Relaxed structures from a DFT study of the reaction SiH3N(CH3)2* → N(CH3)2* + SiH3* on Ni/Si-terminated NiSi(111) precovered with 2.6 PF3 per nm²

They can include metastable forms and reference structures, such as a clean host or a free molecule. Learned potentials proposed many of the starting structures, and made any amorphous part.

A slab (F9Ni42P3Si48), relaxed in rev-vdW-DF2 with the first 51 atoms held:
102
Lattice="12.2077 0 0 -3.6401 9.4845 0 0 0 25" pbc="T T F"
Si 10.925 0.632 6
Si 5.643 3.794 6
Si 0.36 6.955 6
Ni 10.224 2.833 6.214
Ni 4.942 5.995 6.214
Ni -0.341 9.156 6.214
Si 5.426 0.475 6.349
Si 0.144 3.637 6.349
Si 7.069 6.798 6.349
Si 1.746 1.488 6.425
Si 8.671 4.65 6.425
Si 3.389 7.811 6.425
Ni 3.874 2.291 6.56
Ni -1.409 5.453 6.56
Ni 5.516 8.614 6.56
Si 8.455 1.331 6.774
Si 3.172 4.492 6.774
Si -2.11 7.654 6.774
Ni 6.365 2.25 7.511
Ni 1.083 5.412 7.511
Ni 8.008 8.573 7.511
Ni -0.119 1.743 7.78
Ni 6.806 4.905 7.78
Ni 1.523 8.066 7.78
Si 9.998 2.662 8.517
Si 4.716 5.824 8.517
Si -0.567 8.985 8.517
Ni 2.372 1.702 8.731
Ni 9.297 4.863 8.731
Ni 4.015 8.025 8.731
Si 6.102 0.357 8.942
Si 4.499 2.505 8.866
Si 0.82 3.518 8.942
Si -0.783 5.667 8.866
Si 7.745 6.68 8.942
Si 6.142 8.828 8.866
Ni 8.229 1.16 9.077
Ni 2.947 4.321 9.077
Ni -2.336 7.483 9.077
Si 0.603 0.2 9.291
Si 7.528 3.361 9.291
Si 2.246 6.522 9.291
Ni 10.721 1.119 10.028
Ni 5.438 4.28 10.028
Ni 0.156 7.441 10.028
Ni 4.236 0.612 10.296
Ni -1.046 3.773 10.296
Ni 5.879 6.934 10.296
Si 2.147 1.531 11.033
Si 9.072 4.692 11.033
Si 3.789 7.854 11.033
Ni 1.443 3.73 11.21
Ni 6.709 0.551 11.257
Ni 8.344 6.897 11.281
Si 8.861 1.361 11.414
Si 5.177 2.384 11.394
Si 3.584 4.54 11.4
Si -1.705 7.7 11.415
Si -0.117 5.534 11.474
Ni 2.024 6.324 11.548
Si 6.804 8.72 11.457
Ni 0.384 0.017 11.598
Ni 7.322 3.172 11.57
Si -0.313 2.236 11.789
Si 6.598 5.375 11.786
Si 1.294 8.532 11.885
Ni 9.791 3.158 12.549
Ni 2.855 0.01 12.636
Ni 4.414 6.282 12.646
Ni 3.292 2.651 12.717
Ni 4.904 8.974 12.837
Ni -1.999 5.771 12.854
Si 6.519 0.33 13.628
Ni 5.79 2.538 13.563
Si 1.301 3.493 13.598
Ni 0.43 5.711 13.692
Si 8.187 6.581 13.681
Ni 7.375 8.864 13.688
Si 7.887 3.247 13.941
Si 2.506 6.529 13.875
Si 0.921 0.107 13.969
Si 9.506 1.26 14.018
Ni -0.5 1.903 13.981
Ni 6.393 5.019 13.983
Si -1.134 7.581 13.966
Si 5.84 7.274 14.113
Si 4.212 4.226 14.155
Ni 1.041 8.362 14.236
Si 4.09 1.231 14.333
Si -1.082 4.093 14.273
P 3.577 2.923 16.211
P 1.008 8.298 16.34
P 5.488 7.578 16.381
F 2.316 2.097 16.761
F 5.23 9.017 16.937
F 1.131 6.885 17.027
F 3.173 4.218 17.096
F 4.369 6.788 17.131
F 2.163 9.027 17.135
F 4.734 2.466 17.207
F 6.736 7.172 17.227
F -0.216 8.833 17.18
